When rhombohedral CrAl₃Zn₂S₈ [R-3m] is calculated with r2SCAN+rVV10 (remark: doubtful: it includes the strain energy of another functional's geometry), the mixing energy relative to ZnCr₂S₄ and ZnAl₂S₄ in the I41/amd structure is -2.312 meV atom⁻¹.